First-principles data

When In4Se3S in Pmn21 is calculated with r²SCAN+rVV10, the electron effective mass along a is 0.32 m_e, the electron effective mass along b is 0.54 m_e and the effective electron mass in the c direction is 1.0 m_e.
We ran r2SCAN on orthorhombic InTaTe2O8 in Pca2_1 and found that its electron effective mass along a is 0.78 m_e, its effective electron mass in the c direction is 0.85 m_e and its electron effective mass along b is 1.1 m_e.
We ran r²SCAN+rVV10 on trigonal BiSrNaCl6 in P-31c and found that its electron effective mass in the ab plane is 2.8 m_e and its effective electron mass in the c direction is 8.0 m_e.
When monoclinic Cu2Ag2TeO6 in C2/m is calculated with r2SCAN, the electron effective mass along b is 5.1 m_e, the electron effective mass along a direction 10° from the reciprocal axis c* is 10 m_e and the me* at 10° from a is 16 m_e.
When triclinic C11H20PPd in P-1 is calculated with r²SCAN+rVV10, the electron effective mass me* (6° off the b-axis) is 1.9 m_e, the effective electron mass at 16° to the [1−11] direction is 9.0 m_e and the effective electron mass at 18° to the [10−1] direction is 38 m_e.
We ran r²SCAN+U on monoclinic GaCoF5 in C2/c and found that its electron effective mass along a direction 5° from the reciprocal axis c* is 4.5 m_e, its electron effective mass along b is 4.7 m_e and its me* at 5° from a is 5.5 m_e.
We ran r²SCAN+U on monoclinic V2UNa2O6 in C2/m and found that its electron effective mass along b is 0.89 m_e and its effective electron mass at 8° to the [101] direction is 21 m_e.
We ran r²SCAN+rVV10 on Ca(XeF2)4(AsF6)2 in P21 and found that its me* at 2° from a is 1.7 m_e, its electron effective mass along b is 2.0 m_e and its electron effective mass along a direction 2° from the reciprocal axis c* is 5.4 m_e.
When BaLaNiS3 in Cmcm is calculated with r²SCAN+rVV10, the electron effective mass along b is 1.8 m_e, the electron effective mass along a is 2.2 m_e and the effective electron mass in the c direction is 3.8 m_e.
We ran r²SCAN+rVV10 on C13H11ClCuN3 in Cmc21 and found that its effective electron mass in the c direction is 3.3 m_e.
When monoclinic PuTl2Li2S4 in C2/m is calculated with r2SCAN, the electron effective mass along b is 4.0 m_e, the electron effective mass along a direction 8° from the reciprocal axis c* is 8.3 m_e and the me* at 8° from a is 20 m_e.
We ran r²SCAN+rVV10 on triclinic C15H18N2O4S in P-1 and found that its me* at 3° from a is 3.5 m_e, its electron effective mass at 18° from the c axis is 24 m_e and its electron effective mass at 8° from the normal to the ac plane is 47 m_e.
When monoclinic VBaO3 in Cm is calculated with r²SCAN+U, the electron effective mass along a direction 4° from the reciprocal axis c* is 0.63 m_e, the electron effective mass along b is 3.4 m_e and the me* at 4° from a is 4.3 m_e.
When tetragonal HgCs2Br2F2 in I4/mmm is calculated with r²SCAN+rVV10, the electron effective mass in the ab plane is 0.74 m_e and the effective electron mass in the c direction is 0.31 m_e.
When KCr3(SO4)2(OH)6 in R-3m is calculated with r²SCAN+U, the electron effective mass in the ab plane is 2.2 m_e and the effective electron mass in the c direction is 4.7 m_e.
When rhombohedral BiCsO3 in R-3 is calculated with r2SCAN, the electron effective mass in the ab plane is 0.43 m_e and the effective electron mass in the c direction is 0.97 m_e.
When tetragonal Ag4SiP8 in I4_1/a is calculated with r2SCAN, the electron effective mass in the ab plane is 0.36 m_e and the effective electron mass in the c direction is 0.40 m_e.
When monoclinic C7H6ClN5Zn in P2_1/c is calculated with r²SCAN+rVV10, the electron effective mass m* along a direction tilted 18° from the reciprocal axis a* is 12 m_e, the electron effective mass along b is 20 m_e and the electron effective mass at 18° from the c axis is 20 m_e.
When trigonal AgScPo2 in P-3m1 is calculated with r²SCAN+rVV10, the electron effective mass in the ab plane is 0.50 m_e and the effective electron mass in the c direction is 2.2 m_e.
We ran r²SCAN+rVV10 on orthorhombic ReSnO4Cl in Pmn2_1 and found that its electron effective mass along b is 2.7 m_e, its effective electron mass in the c direction is 3.6 m_e and its electron effective mass along a is 4.1 m_e.
When monoclinic Al2SrSiS6 in C2/c is calculated with r²SCAN+rVV10, the electron effective mass m* along a direction tilted 2° from the reciprocal axis a* is 0.61 m_e, the electron effective mass along b is 1.4 m_e and the electron effective mass at 2° from the c axis is 2.4 m_e.
We ran r2SCAN on monoclinic Na2CO3 in C2/m and found that its effective electron mass at 6° to the [101] direction is 0.59 m_e, its electron effective mass along b is 0.63 m_e and its effective electron mass at 16° to the [10−1] direction is 0.66 m_e.
We ran r²SCAN+rVV10 on monoclinic Ba2GeS5 in Cm and found that its electron effective mass at 10° from the c axis is 0.51 m_e, its electron effective mass along b is 1.3 m_e and its electron effective mass m* along a direction tilted 10° from the reciprocal axis a* is 2.7 m_e.
We ran r2SCAN on tetragonal TaAmNaKO5 in P4/nmm and found that its electron effective mass in the ab plane is 7.5 m_e.